First-principles data

AM05 run on B20 manganese monosilicide (P2_13), +1% equibiaxial strain in (110) finished: magnetization M = 0.5 μB per atom [observed: unstrained MnSi (B20, P213): saturation moment per atom 0.2 μB (spontaneous moment per Mn; helimagnetic in zero field)]
MGGAC run on trigonal Mo4VS4Se6 (P3m1) finished: magnetization M = 0.1 μB per atom
PBEsol run on tetragonal MnTiCaP2 (I-4m2) finished: magnetization M = 0.4 μB per atom
MS-PBEl run on CrRhPd6 (P4/mmm) (remark: doubtful) finished: magnetization M = 0.0 μB per atom
LDA run on VBr2Cl (Ama2), on the lattice of TiBr2Cl finished: magnetization M = 0.4 μB per atom
r2SCAN run on triclinic C4H10Br2CuN10 (P-1) finished: magnetization M = 0.0 μB per atom
r2SCAN run on PrLi2In (Fm-3m) finished: magnetization M = 0.6 μB per atom
r2SCAN+rVV10 run on tetragonal PdPtCo6 (P4/mmm), uniaxial [110] strain of +3.6% finished: magnetization M = 1.5 μB per atom
SCAN+rVV10 run on tetragonal Ni3Pt (I4/mmm), FM ordering finished: magnetization M = 0.7 μB per atom [observed: Ni0.75Pt0.25 (alloy): saturation moment per atom 0.44 μB]
LDA run on rhombohedral Mn6Te5S (R3), uniaxial [11-20] strain of -0.8% finished: magnetization M = 0.0 μB per atom
r2SCAN+SOC run on trigonal V3S2Te4 (P3m1) finished: magnetization M = 0.4 μB per atom
LDA (VWN) run on B19 AuTi martensite, uniaxial [010] strain of -0.75% finished: magnetization M = 0.2 μB per atom